Calculated properties

triclinic C1 Ca1 I3 N1 S1 [P-1]
functional: r2SCAN, of the electrons alone
birefringence Δn: 1.230
index of refraction: 2.288

cubic F6 Li1 Na1 Ra2 [Fm-3m]
functional: r2SCAN, of the electrons alone, at long wavelengths
birefringence Δn: 0.000
index of refraction: 1.583

rhombohedral Bi1 Cu1 O2 [R-3m]
functional: HSE06, of the electrons alone, at long wavelengths
birefringence Δn: 0.283
index of refraction: 2.311

tetragonal PbSnF4
functional: r2SCAN, of the electrons alone, at long wavelengths
birefringence Δn: 0.088
index of refraction: 1.922

hexagonal K4 Po3 [P6_3mc]
functional: r2SCAN, of the electrons alone, at long wavelengths
birefringence Δn: 0.348
index of refraction: 2.259

tetragonal Al1 In1 Na2 S4 [I-4]
functional: r2SCAN, of the electrons alone, at long wavelengths
birefringence Δn: 0.003
index of refraction: 2.015

orthorhombic C1 Cl1 Hg1 N1 S1 [Pnma]
functional: r2SCAN, of the electrons alone
birefringence Δn: 0.426
index of refraction: 1.978

HfSiO4 [I41/amd]
functional: r2SCAN, of the electrons alone, at long wavelengths
birefringence Δn: 0.051
index of refraction: 1.925

SnIBr [Pnma]
functional: r2SCAN, of the electrons alone, at long wavelengths
birefringence Δn: 0.337
index of refraction: 2.506

Cs2RbBiCl6 [R-3]
functional: r2SCAN, of the electrons alone
birefringence Δn: 0.004
index of refraction: 1.659

Cu5AuTa2Se8 [P-42m]
functional: r2SCAN, of the electrons alone, at long wavelengths
birefringence Δn: 0.026
index of refraction: 2.640

FeOCl-type ScOCl
functional: HSE06, of the electrons alone, at long wavelengths
birefringence Δn: 0.219
index of refraction: 1.710